With GGA-PBEsol, we obtain for Ti diffusion along the (10-12)[1-210] symmetric tilt grain boundary in hcp Ru (remark: the same calculation in r2SCAN missed its lab check) a segregation energy from its most stable site in bulk Ru (negative if bound) of -0.41 eV.